Computed values

When colquiriite lithium calcium hexafluoroaluminate is calculated with r2SCAN shifted to the HSE06 gap, the onset of direct absorption at 1 per μm is 10.39 eV, the calculated onset above band gap is 0.18 eV, the onset of direct absorption at 10 per μm is 10.83 eV, the direct absorption at 589 nm is 0.00 per μm and the efficiency of an ideal solar cell 0.5 μm thick by direct absorption is 0.0 %.

We ran r2SCAN shifted to the HSE06 gap on orthorhombic Cs₄Zn₃F₁₀ (No. 64) and found that its onset of direct absorption at 1 per μm is 7.80 eV, its calculated onset above band gap is 0.63 eV, its onset of direct absorption at 10 per μm is 8.82 eV, its direct absorption at 589 nm is 0.00 per μm and its efficiency of an ideal solar cell 0.5 μm thick by direct absorption is 0.0 %.